Relaxed structures from a DFT study of a Ga vacancy near the interface of Al2O3 on Ga-terminated GaAs(001)

They can include metastable forms and reference structures, such as a clean host or a free molecule. Learned potentials proposed many of the starting structures, and made any amorphous part.

A periodic cell (Al112As96Ga111H4O190, charge -2, net moment 1 μB), relaxed in HSE06:
513
Lattice="11.3358 11.3358 0 -11.3358 11.3358 0 -0.0466 0.1965 31.2178" pbc="T T T"
O 1.734 4.087 0.227
Ga -2.67 8.697 0.155
Ga 8.663 8.696 0.151
Ga -8.771 8.829 0.223
Ga 2.568 8.826 0.227
O 1.74 15.428 0.231
Ga -11.206 11.257 0.316
Ga 0.132 11.257 0.32
Ga -3.173 14.091 0.258
Ga 8.166 14.084 0.255
Ga -5.537 16.839 0.322
Ga 5.803 16.841 0.325
Ga -6.077 11.814 0.488
Ga 5.262 11.809 0.479
Ga 2.857 2.91 0.973
Ga 2.862 14.244 0.968
As -1.524 4.295 1.384
As -1.525 15.636 1.384
As 1.253 7.157 1.469
As -4.269 7.269 1.487
As 7.063 7.269 1.483
As 1.253 18.494 1.467
As -7.242 10.06 1.701
As -1.444 10.054 1.739
As 4.095 10.061 1.7
As 9.889 10.053 1.734
As -9.998 12.673 1.916
As 1.342 12.675 1.915
As -4.377 12.807 1.872
As 6.961 12.8 1.868
As 4.365 4.445 1.954
As 4.369 15.778 1.953
Ga -2.874 5.742 2.927
Ga -2.88 17.08 2.926
Ga -0.12 2.969 2.997
Ga 2.688 5.852 3.041
Ga -5.73 8.61 3.003
Ga 5.604 8.609 3.005
Ga -0.12 14.306 2.994
Ga 2.689 17.185 3.034
Ga -0.038 8.535 3.065
Ga -0.043 19.87 3.057
Ga -2.891 11.383 3.194
Ga 8.444 11.378 3.195
Ga -8.551 11.352 3.304
Ga 2.785 11.351 3.307
Ga -5.642 14.307 3.337
Ga 5.697 14.3 3.334
As 1.322 4.355 4.45
As -1.487 7.123 4.448
As 1.326 15.691 4.446
As -1.491 18.462 4.45
As -1.496 1.561 4.506
As -7.172 7.225 4.458
As 4.156 7.235 4.463
As -4.34 9.96 4.529
As 6.994 9.962 4.531
As -1.495 12.901 4.503
As -4.2 4.429 4.569
As 1.324 9.923 4.592
As -7.135 12.849 4.621
As 4.204 12.848 4.618
As -4.208 15.775 4.576
As 1.323 21.257 4.585
Ga 2.728 2.955 5.948
Ga -5.743 5.8 5.905
Ga -0.064 5.757 5.924
Ga 5.58 5.812 5.908
Ga -2.89 8.541 5.92
Ga 8.434 8.538 5.921
Ga -0.082 11.44 5.925
Ga 11.255 11.433 5.917
Ga 2.729 14.285 5.946
Ga -0.07 17.084 5.914
Ga -2.864 2.948 5.989
Ga 2.786 8.575 6.005
Ga -5.709 11.414 5.992
Ga 5.617 11.409 6.001
Ga -2.865 14.288 5.982
Ga 2.789 19.907 5.982
As 4.178 4.378 7.335
As -1.483 9.992 7.318
As 9.847 9.997 7.322
As 4.194 15.695 7.326
As 1.333 1.499 7.355
As -1.453 4.348 7.384
As -4.322 7.165 7.364
As 1.326 7.173 7.368
As 6.989 7.183 7.377
As -7.142 9.999 7.384
As 4.17 10.03 7.397
As 1.342 12.837 7.352
As -4.296 12.862 7.372
As 7.04 12.856 7.373
As -1.458 15.689 7.385
As 1.354 18.487 7.358
Ga -0.07 2.912 8.803
Ga -2.89 5.754 8.802
Ga 2.745 5.775 8.788
Ga -5.713 8.594 8.802
Ga 5.584 8.631 8.822
Ga -0.009 8.687 8.831
Ga -8.571 11.418 8.784
Ga -2.863 11.418 8.756
Ga 2.679 11.376 8.85
Ga 8.45 11.409 8.772
Ga -0.07 14.237 8.787
Ga -5.747 14.283 8.768
Ga 5.58 14.255 8.788
Ga -2.917 17.087 8.784
Ga 2.789 17.09 8.775
Ga -0.058 19.936 8.768
As 1.342 4.336 10.175
As -1.459 7.18 10.171
As 4.162 7.192 10.206
As -4.271 10.012 10.178
As 7.031 10.043 10.2
As -7.141 12.832 10.175
As -1.45 12.79 10.21
As 4.197 12.805 10.185
As 9.85 12.812 10.211
As -4.329 15.675 10.218
As 1.377 15.656 10.156
As 7.015 15.665 10.21
As -1.488 18.52 10.172
As 4.183 18.526 10.208
As 1.355 21.339 10.225
As 1.539 9.822 10.322
Ga -0.03 17.096 11.538
Ga 2.747 2.907 11.562
Ga -5.718 5.787 11.624
Ga -0.003 5.813 11.634
Ga 5.582 5.801 11.643
Ga -2.858 8.589 11.609
Ga 8.426 8.598 11.598
Ga 0.054 11.33 11.56
Ga -5.684 11.426 11.583
Ga -2.91 14.189 11.612
Ga 2.763 14.215 11.573
Ga 8.396 14.196 11.64
Ga 5.574 11.376 11.692
Ga 11.279 11.429 11.662
Ga 2.781 19.93 11.679
As -1.453 4.308 12.919
As 1.521 7.22 12.858
As 4.129 9.849 12.864
As -1.419 15.637 12.915
As 4.145 15.684 12.949
As 4.144 4.315 12.956
As 7 7.247 13.049
As -4.336 7.251 13.044
As -7.074 10.048 13.034
As -1.396 9.952 13.026
As 1.405 12.806 13.034
As 1.331 18.465 13.049
As 1.366 1.533 13.062
As 9.861 9.974 13.055
As -4.319 12.789 13.092
As 6.983 12.801 13.109
Ga -2.831 17.086 14.236
Ga -2.851 5.741 14.264
Ga 2.649 5.675 14.341
Ga 2.973 11.381 14.343
Ga 0.092 8.492 14.379
Ga -2.847 11.299 14.45
Ga -8.453 11.5 14.441
Ga -5.838 14.268 14.402
Ga -0.012 14.285 14.398
Ga 5.479 14.289 14.413
Ga -0.097 2.977 14.451
Ga 5.532 8.711 14.491
Ga 8.413 11.318 14.504
Ga 2.798 17.054 14.452
Ga -0.035 19.925 14.494
Ga -5.749 8.642 14.578
As -4.386 4.464 15.615
As -4.298 15.734 15.582
As 4.121 7.047 15.712
As -1.46 7.053 15.778
As 1.635 9.904 15.752
As -9.761 9.963 15.785
As -1.402 12.794 15.766
As 9.831 12.827 15.828
As -1.497 18.378 15.839
As 4.092 12.942 15.948
As 1.38 15.644 15.942
As 4.021 18.588 15.879
As 1.334 4.292 15.962
As -7.214 12.98 16.005
As 7.072 9.94 16.09
As -4.198 9.973 16.063
Ga 0.276 11.472 16.95
Ga -3.047 14.18 16.878
Ga 8.138 14.204 16.92
Ga -11.136 11.522 16.976
Ga -5.672 17.102 17.044
Ga -5.692 5.927 17.075
Ga -5.494 11.73 17.219
Ga 5.747 11.692 17.212
Ga 0.118 5.959 17.317
Ga -3.018 8.067 17.33
Ga 2.775 8.259 17.344
Ga 0.187 17.308 17.312
Ga -3.149 19.359 17.352
Ga 2.35 2.72 17.6
Ga 2.393 14.009 17.557
Ga 2.673 19.928 17.688
O -4.613 7.277 17.932
O 0.996 7.615 17.869
O -4.295 13.097 17.887
O 6.9 13.096 17.929
O 0.929 19.005 17.92
O 6.63 7.163 17.96
H -6.316 16.048 18.038
O -10.062 12.562 18.188
O 1.282 12.572 18.181
H 5.019 16.315 18.163
O -0.224 10.448 18.417
O -2.57 15.002 18.442
O -0.168 21.727 18.436
O -2.733 3.666 18.497
O 4.197 8.341 18.619
O 4.694 11.107 18.65
O -7.005 8.395 18.695
O -6.508 11.229 18.703
O -1.763 8.052 18.802
Al -0.018 8.749 18.812
Al -0.227 20.02 18.804
O -0.158 5.065 18.925
O -0.027 16.406 18.922
O -1.903 19.321 18.87
O 2.774 3.88 19.017
O 2.859 15.109 19.009
O -9.002 10 19.207
O 2.079 9.963 19.418
Al -10.216 11.29 19.544
Al -3.758 13.772 19.488
Al 7.473 13.764 19.53
Al 5.781 7.602 19.551
Al -5.397 7.719 19.551
Al 1.032 11.354 19.58
Al -1.403 3.877 19.708
Al -1.273 15.211 19.678
Al 3.753 9.639 19.76
Al -7.317 9.77 19.807
Al 1.3 4.729 20.105
Al 5.208 11.907 20.071
Al -6.101 12.138 20.112
O -4.91 15.105 20.067
Al 4.349 15.094 20.114
O 6.27 15.105 20.119
Al -6.97 15.393 20.056
Al 1.428 16.072 20.108
O 4.893 6.018 20.191
O 0.277 3.144 20.343
O 1.831 6.55 20.306
O -3.848 6.989 20.337
O 6.902 11.995 20.314
O -4.392 12.105 20.334
O 9.064 13.619 20.34
O -2.187 13.665 20.337
O 1.991 17.893 20.286
O 0.361 14.516 20.377
O 5.169 17.595 20.408
O -3.999 18.209 20.394
Al -2.312 7.745 20.512
O 6.112 9.236 20.473
O -5.254 9.346 20.485
O -0.057 8.56 20.609
Al -2.46 18.992 20.581
O 0.029 19.911 20.579
O 4.364 13.364 20.666
O -6.977 13.583 20.676
Al -4.268 5.323 20.782
O -0.453 11.305 20.79
O 10.9 11.268 20.781
Al -4.076 16.507 20.808
O -2.389 4.897 20.878
O -2.252 16.264 20.855
Al 3.432 6.609 21.035
O -9.482 12.23 20.995
O 1.829 12.247 21.042
Al 3.585 18.081 21.021
O 3.828 8.352 21.133
O 8.769 9.34 21.111
O -2.571 9.402 21.097
O -7.552 8.517 21.211
Al 7.353 10.444 21.215
Al -3.979 10.523 21.223
O 4.234 10.861 21.171
O -7.044 11.05 21.193
O 3.091 4.648 21.287
O 3.213 15.938 21.253
Al 0.535 7.033 21.437
Al 9.723 12.44 21.352
Al -1.597 12.484 21.383
Al 0.673 18.414 21.39
Al -0.914 9.814 21.594
O 0.362 16.654 21.644
Al -0.902 21.105 21.577
Al 0.875 2.203 21.66
O 0.247 5.253 21.652
Al 0.911 13.578 21.716
Al 3.395 12.361 21.787
Al -7.949 12.546 21.811
O -1.435 7.135 22.059
O -1.444 18.477 22.057
Al 5.019 9.235 22.181
O 8.559 11.553 22.231
Al -6.307 9.309 22.255
O -2.762 11.597 22.254
Al -1.416 5.258 22.381
Al -1.304 16.622 22.381
O -4.571 5.249 22.544
O -4.581 16.525 22.519
O -0.585 1.83 22.621
O -0.564 13.196 22.647
O 2.148 2.741 22.806
O 6.465 10.299 22.842
O 3.54 6.518 22.923
O -4.852 10.352 22.863
O 2.138 14.144 22.859
O 3.553 17.886 22.898
Al 2.989 4.47 23.038
O 1.046 7.656 23.029
O -5.302 7.904 23.05
O 6.027 7.852 23.035
Al 2.999 15.84 23.024
O 1.08 19.037 23.007
O -2.336 3.849 23.331
Al -5.938 6.21 23.314
Al 5.39 6.168 23.327
O -0.572 9.703 23.327
O -4.651 13.454 23.281
O 6.662 13.454 23.254
O -2.3 15.21 23.318
O -0.58 21.014 23.319
O 3.991 12.152 23.43
O -7.356 12.218 23.462
Al -4.09 15.137 23.516
Al 7.209 15.147 23.494
O -7.594 9.427 23.632
O 3.705 9.381 23.568
O -6.701 15.694 23.637
O 4.644 15.716 23.617
Al -0.693 7.606 23.826
Al 2.65 7.893 23.777
Al -3.672 11.698 23.773
Al 7.65 11.675 23.751
Al -0.667 18.968 23.804
Al 2.676 19.267 23.776
Al -1.511 2.453 23.994
O -0.735 5.816 24.024
Al -1.49 13.815 24.02
O -0.669 17.173 24.016
Al -4.199 8.885 24.095
Al 7.112 8.866 24.077
O -9.854 12.028 24.269
O 1.504 12.031 24.276
Al -5.998 12.969 24.281
Al 5.322 12.955 24.255
Al 3.081 10.873 24.444
Al 0.387 10.681 24.474
Al -8.259 10.914 24.457
Al 0.375 22.006 24.465
Al 1.525 2.569 24.599
O 2.023 4.429 24.553
O -3.086 10.205 24.588
O 8.229 10.184 24.572
Al 1.548 13.939 24.617
O 2.046 15.817 24.57
O -2.562 7.823 24.685
O -2.56 19.145 24.685
O 8.75 12.722 24.835
O -2.569 12.748 24.855
O -0.19 3.077 24.953
O -9.574 9.713 25.016
O 1.763 9.697 25.018
O -0.168 14.442 24.972
O -6.04 6.296 25.071
O 5.307 6.279 25.082
O -4.913 11.845 25.22
O 6.409 11.838 25.199
O 6.805 15.543 25.157
O -4.504 15.557 25.162
Al -0.483 4.796 25.388
Al -6.316 15.792 25.422
Al 5.001 15.797 25.394
Al -0.441 16.164 25.394
O 2.321 7.179 25.465
Al -1.844 9.385 25.501
O -6.639 13.988 25.538
O 4.649 13.981 25.49
O 2.342 18.543 25.463
Al -1.859 20.714 25.488
O -0.316 8.171 25.566
O -5.217 8.967 25.633
O 6.102 8.954 25.62
O -0.308 19.514 25.556
O -0.719 10.78 25.829
O -0.737 22.114 25.812
O -7.348 11.408 25.936
O 3.985 11.388 25.92
Al 2.235 5.455 26.004
Al 2.261 16.825 26.02
Al 1.334 8.464 26.218
Al 1.339 19.814 26.214
O -1.952 5.127 26.333
Al -5.483 7.34 26.334
Al 5.858 7.332 26.339
O -1.928 16.477 26.322
O 2.023 2.3 26.364
Al -5.689 10.535 26.372
Al 5.645 10.526 26.361
Al -3.545 12.493 26.423
Al 7.785 12.488 26.407
O 2.023 13.641 26.376
Al -2.377 7.103 26.496
Al -2.368 18.441 26.49
O 3.746 4.872 26.638
Al -7.636 13.073 26.602
Al 3.694 13.055 26.586
O 3.768 16.216 26.645
Al -3.739 4.57 26.706
O 0.616 5.226 26.72
Al -3.717 15.915 26.718
O 0.639 16.591 26.739
O -3.999 6.508 26.809
O -3.988 17.847 26.82
O -3.417 14.122 27.044
O 7.917 14.116 27.034
O -2.451 8.913 27.097
O -2.452 20.251 27.09
Al 10.528 11.081 27.542
O -6.718 7.246 27.585
O 4.613 7.242 27.581
Al -0.803 11.086 27.556
O -4.657 11.5 27.615
O 6.678 11.492 27.598
O 2.081 9.018 27.743
O 2.083 20.359 27.744
Al 0.855 2.296 27.759
O 4.824 9.844 27.838
O -6.512 9.851 27.845
O -2.263 12.024 27.801
O 9.068 12.018 27.792
Al 0.856 13.637 27.77
O -5.297 15.875 27.778
O 6.052 15.867 27.797
O -0.667 3.158 27.981
O -1.394 6.915 27.987
O -10.648 11.89 28.008
O 0.69 11.895 28.023
O -0.663 14.506 27.99
O -1.386 18.259 27.984
Al -0.942 5.172 28.084
Al -0.926 16.521 28.082
O -6.992 13.021 28.218
O 4.346 13.011 28.199
Al 4.496 5.546 28.251
Al 4.515 16.884 28.258
Al -2.327 2.654 28.419
Al -7.595 8.549 28.382
Al 3.738 8.545 28.379
Al -2.323 13.999 28.425
O -0.328 9.7 28.511
O -0.329 21.037 28.503
O -2.711 4.511 28.74
O -2.724 15.862 28.718
Al -1.676 8.546 28.759
Al -6.507 11.325 28.768
Al 4.828 11.318 28.759
Al -1.678 19.885 28.756
Al -9.918 10.357 28.907
Al 1.421 10.354 28.912
O 1.854 2.837 29.103
O 3.019 5.385 29.097
O 1.861 14.178 29.108
O 3.035 16.722 29.102
Al -3.644 11.461 29.215
Al 7.692 11.457 29.203
Al -4.384 4.862 29.283
O -8.32 11.297 29.276
O 3.02 11.296 29.272
Al -4.399 16.201 29.271
Al -8.21 13.055 29.527
Al 3.135 13.056 29.518
O 0.092 5.343 29.568
O 0.099 16.685 29.572
O -5.649 6.033 29.729
O 5.668 6.026 29.725
O -2.915 9.848 29.711
O 8.419 9.845 29.704
Al 1.706 4.575 29.774
Al 1.716 15.918 29.778
O -3.044 13.193 29.874
O 8.289 13.184 29.868
O -7.833 8.489 30.056
O 3.502 8.491 30.053
O -5.33 11.46 30.08
O 6.007 11.455 30.068
H -0.561 0.97 30.399
H -0.563 12.303 30.403
O -1.556 7.724 30.459
O -1.556 19.061 30.456
O 1.178 10.154 30.695
O 1.172 21.488 30.691
O -4.426 15.571 30.905
O 6.911 15.566 30.915
O -7.409 13.306 31.047
O 3.935 13.307 31.039
Ga -0.478 6.256 31.13
Ga -0.479 17.597 31.131
